First-principles data

(001) Ta3Au surface (P4/nmm) | DFT-r2SCAN | WF 4.84 eV
(112) LiAl3 surface (I4/mmm) | DFT-r2SCAN | WF 3.90 eV
Zr3Ta2Ga3C (Cmcm), (100) surface | DFT-r2SCAN | WF 4.41 eV
LaIrSi3 (I4mm), (110) surface | DFT-r2SCAN | WF 4.01 eV